DFT results

YBi3Mo4N12 (space group C2) by DFT-HSE06 => calculated Eg^dir 1.885 eV
Hf4SnS3Se7 (space group P3m1) by PBE0 => calculated Eg^dir 2.698 eV
Mg2HfO4 (space group C2/m) by CAM-B3LYP => calculated Eg^dir 8.728 eV, median energy of optical transitions 15.23 eV
arsenic monosulfide (AsS) (space group C2/m) by HSE06+D3(BJ) (remark: doubtful) => calculated Eg^dir 0.880 eV
SrBi2SnO6 (space group R3), under biaxial strain of -1.6% in the (10-10) plane by DFT-r2SCAN => calculated Eg^dir 3.424 eV
Pb3P2Se6 (space group P-3), +2% strain applied along the [1-100] axis by MS1 => calculated Eg^dir 1.521 eV
Sc6WO12 (space group R-3), +1% strain applied along the [1-100] axis by SCAN0 => calculated Eg^dir 5.854 eV
PbTi4O9 (space group C2), with the lattice vectors of PbGe4O9 by DFT-HSE06 => calculated Eg^dir 4.288 eV
Ca5BiPO2 (space group Cm) by HSEsol => calculated Eg^dir 2.005 eV, median energy of optical transitions 4.334 eV
Sn4H8N2S2 (space group C2/c) by DFT-HSE06 => calculated Eg^dir 2.832 eV
germane (GeH4) (space group C2/c), at 2 GPa by r2SCAN+rVV10 => calculated Eg^dir 6.045 eV
ordered Ba0.5Sr0.5SnSe2 (space group P2/m) by DFT-HSE06 => calculated Eg^dir 1.608 eV